Simulation summary

r2SCAN meta-GGA run on Y6RhAg5 [Cmmm] (remark: metallic, and in good metals electrons carry most of the heat) finished: ratio of bulk modulus to shear modulus = 2.74, longitudinal elastic wave velocity (vl) = 4.04 km s⁻¹, transverse elastic wave velocity vt = 2.00 km s⁻¹, average elastic wave velocity vm = 2.25 km s⁻¹, Debye temp. = 235 K, minimum lattice contribution to the thermal conductivity = 0.55 W/mK
r2SCAN+rVV10 run on Fe₂Rb₃S₄ [#62] finished: ratio of bulk modulus to shear modulus = 1.92, longitudinal elastic wave velocity (vl) = 3.68 km s⁻¹, transverse elastic wave velocity vt = 2.04 km s⁻¹, average elastic wave velocity vm = 2.27 km s⁻¹, Debye temp. = 226 K, minimum lattice contribution to the thermal conductivity = 0.48 W/mK
r2SCAN+rVV10 run on ZrTe₂ [#166] (remark: metallic, and in good metals electrons carry most of the heat) finished: ratio of bulk modulus to shear modulus = 1.97, longitudinal elastic wave velocity (vl) = 2.66 km s⁻¹, transverse elastic wave velocity vt = 1.46 km s⁻¹, average elastic wave velocity vm = 1.63 km s⁻¹, Debye temp. = 153 K, minimum lattice contribution to the thermal conductivity = 0.31 W/mK
r2SCAN meta-GGA run on LaRh2Al5 [Immm] (remark: metallic, and in good metals electrons carry most of the heat) finished: ratio of bulk modulus to shear modulus = 2.11, longitudinal elastic wave velocity (vl) = 5.41 km s⁻¹, transverse elastic wave velocity vt = 2.92 km s⁻¹, average elastic wave velocity vm = 3.26 km s⁻¹, Debye temp. = 368 K, minimum lattice contribution to the thermal conductivity = 0.90 W/mK
r2SCAN meta-GGA run on AlRh₂Sc₆ [#71] (remark: metallic, and in good metals electrons carry most of the heat) finished: ratio of bulk modulus to shear modulus = 2.44, longitudinal elastic wave velocity (vl) = 5.36 km s⁻¹, transverse elastic wave velocity vt = 2.76 km s⁻¹, average elastic wave velocity vm = 3.09 km s⁻¹, Debye temp. = 335 K, minimum lattice contribution to the thermal conductivity = 0.80 W/mK
r2SCAN+rVV10 run on C12H32N2O9 [C2] finished: ratio of bulk modulus to shear modulus = 1.99, longitudinal elastic wave velocity (vl) = 4.55 km s⁻¹, transverse elastic wave velocity vt = 2.49 km s⁻¹, average elastic wave velocity vm = 2.78 km s⁻¹, Debye temp. = 418 K, minimum lattice contribution to the thermal conductivity = 1.4 W/mK
r2SCAN meta-GGA run on Bi2B8O15 [P21] finished: ratio of bulk modulus to shear modulus = 1.35, longitudinal elastic wave velocity (vl) = 3.73 km s⁻¹, transverse elastic wave velocity vt = 2.28 km s⁻¹, average elastic wave velocity vm = 2.52 km s⁻¹, Debye temp. = 327 K, minimum lattice contribution to the thermal conductivity = 0.88 W/mK
r2SCAN meta-GGA run on Ga₃ZnSc₄ [#166] (remark: metallic, and in good metals electrons carry most of the heat) finished: ratio of bulk modulus to shear modulus = 1.89, longitudinal elastic wave velocity (vl) = 5.32 km s⁻¹, transverse elastic wave velocity vt = 2.96 km s⁻¹, average elastic wave velocity vm = 3.30 km s⁻¹, Debye temp. = 371 K, minimum lattice contribution to the thermal conductivity = 0.89 W/mK